First-principles data

| crystal | symmetry | system | theory | remark | result |
|---|---|---|---|---|---|
| BaCoSe2O8 | R-3 | N substituting for O (4-fold site), 1 in 24 | HSE06 hybrid DFT | - | theoretical HOMO-LUMO energy gap ΔEHL 1.744 eV; total spin magnetic moment of the cell 10 Bohr magnetons; largest on-site spin moment 3.143 Bohr magnetons |
| TaPO5 | P4/nmm | Va_{P}^0 center, 28-atom cell | DD-RSH-CAM | - | theoretical HOMO-LUMO energy gap ΔEHL 2.462 eV; total spin magnetic moment of the cell 5 Bohr magnetons |
| NbCl2BrI | Immm | neutral Br vacancy, 30-atom cell | BEEF-vdW | - | theoretical HOMO-LUMO energy gap ΔEHL 0.000 eV |
| Sn7Si5 | Pm | Mn substituting for Si (site 4 of 5), 1 in 10 | DFT-LDA | doubtful: the moment doesn't fit the electron count, so bands are partly filled on this k-mesh | theoretical HOMO-LUMO energy gap ΔEHL 0.000 eV |
| Sn8Pd23Al | P4/mmm | - | HSE06 hybrid DFT | - | theoretical HOMO-LUMO energy gap ΔEHL 0.000 eV |
| Bi3TeS2 | P-3m1 | - | r²SCAN+D3(BJ) | - | theoretical HOMO-LUMO energy gap ΔEHL 0.000 eV |
| Hg6SSe5 | Cm | Va_{Se}^0 center (site 4 of 5), 24-atom cell | DFT (PBEsol) | - | theoretical HOMO-LUMO energy gap ΔEHL 0.000 eV |
| InCu4Gd | F-43m | Va_{Gd}^0 center, 24-atom cell | HSE12s | - | theoretical HOMO-LUMO energy gap ΔEHL 0.000 eV |
| ordered HgS0.5Te0.5 | I-42d | - | HSE06 hybrid DFT | - | theoretical HOMO-LUMO energy gap ΔEHL 0.018 eV |
| Ba3Mn2WO9 | P-3m1 | neutral Mn vacancy, 30-atom cell | HSE06 hybrid DFT | - | theoretical HOMO-LUMO energy gap ΔEHL 0.897 eV; total spin magnetic moment of the cell 9 Bohr magnetons; largest on-site spin moment 2.837 Bohr magnetons |
| AlB2P3 | P3m1 | Si_{B} center (site 4 of 4), 25% Si | TPSS | - | theoretical HOMO-LUMO energy gap ΔEHL 0.000 eV |
| Nb3S5 | P1 | - | HSE06 hybrid DFT | - | theoretical HOMO-LUMO energy gap ΔEHL 0.000 eV |
| Cs2Ge3Te5 | C2/m | Tl_{Ge} center (6-fold site), 1 in 9 | DFT-LDA | - | theoretical HOMO-LUMO energy gap ΔEHL 0.000 eV |
| PtHfS2Se2 | P3m1 | As_{Se} center (next to 3 Pt), 1 in 8 | HSE06+D3(BJ) | - | theoretical HOMO-LUMO energy gap ΔEHL 0.000 eV |
| chalcopyrite InAgSe2 | - | - | PBEsol+D3 | - | theoretical HOMO-LUMO energy gap ΔEHL 0.000 eV |
| ordered Ge0.5Si0.5C | R3m | - | PBEsol+D3 | - | theoretical HOMO-LUMO energy gap ΔEHL 0.184 eV |
| ordered CrS1.5Se0.5 | P3m1 | Va_{Se}^0 center, 24-atom cell | r²SCAN+rVV10 | doubtful: the cells may be in different spin or electronic states, so their differences needn't come from the stated change | theoretical HOMO-LUMO energy gap ΔEHL 0.000 eV |
| In5GaP5As | P3m1 | - | DFT (PBEsol) | - | theoretical HOMO-LUMO energy gap ΔEHL 0.126 eV |
| MnAuK2Br6 | P-1 | - | r2SCAN meta-GGA | - | theoretical HOMO-LUMO energy gap ΔEHL 0.543 eV |
| CuB2C8N8 | - | Va_{C}^0 center (site 1 of 3) in a sheet, 19-atom cell | DFT-LDA | - | theoretical HOMO-LUMO energy gap ΔEHL 1.026 eV |
| Al4Ga2P3Sb3 | P-4m2 | P_{Al}^0 center (site 1 of 2), 24-atom cell | SCAN+rVV10 | - | theoretical HOMO-LUMO energy gap ΔEHL 0.000 eV |
| AlInB2P4 | Pmm2 | Va_{P}^0 center (site 1 of 3), 32-atom cell | HSE06 hybrid DFT | - | theoretical HOMO-LUMO energy gap ΔEHL 0.000 eV; total spin magnetic moment of the cell 1 Bohr magnetons; largest on-site spin moment 0.157 Bohr magnetons |
| Bi2LaLi2Na | C2/m | Ca_{Na} center, 1 in 4 | optB88-vdW | - | theoretical HOMO-LUMO energy gap ΔEHL 0.000 eV |
| PtHfSi | Pnma | Ag_{Hf} center, 1 in 8 | DFT-LDA | - | theoretical HOMO-LUMO energy gap ΔEHL 0.000 eV |
| AlSc2Y3PN5 | P1 | close pair | HSE06 hybrid DFT | - | theoretical HOMO-LUMO energy gap ΔEHL 0.000 eV |
| InCuTe2 | I-42d | Ti_{Cu} center, 1 in 8 | r2SCAN meta-GGA | doubtful: the moment doesn't fit the electron count, so bands are partly filled on this k-mesh | theoretical HOMO-LUMO energy gap ΔEHL 0.000 eV |
| GaSnCsF6 | P1 | F_{i}^0 center, 27-atom cell | HISS | - | theoretical HOMO-LUMO energy gap ΔEHL 2.215 eV; total spin magnetic moment of the cell 1 Bohr magnetons |
| NaCl-type SnSe | - | Nb_{Sn} center, 12.5% Nb | HSE06 hybrid DFT | doubtful: the moment doesn't fit the electron count, so bands are partly filled on this k-mesh | theoretical HOMO-LUMO energy gap ΔEHL 0.000 eV; total spin magnetic moment of the cell 2.749 Bohr magnetons; largest on-site spin moment 2.006 Bohr magnetons |
| Ca2Ta2O7 | Fd-3m | Ag substituting for Ca, 1 in 8 | DD-RSH-CAM | - | theoretical HOMO-LUMO energy gap ΔEHL 3.031 eV; total spin magnetic moment of the cell 1 Bohr magnetons; largest on-site spin moment 0.494 Bohr magnetons |
| Cd6Se5Te | Pmm2 | - | DFT-LDA | - | theoretical HOMO-LUMO energy gap ΔEHL 0.086 eV |
| CdPbSTe | Pmm2 | - | DFT-LDA | - | theoretical HOMO-LUMO energy gap ΔEHL 0.000 eV |
| Ga8P2As3Sb3 | P3m1 | Sb_{As}^0 center (site 2 of 3), 48-atom cell | r2SCAN meta-GGA | - | theoretical HOMO-LUMO energy gap ΔEHL 0.000 eV |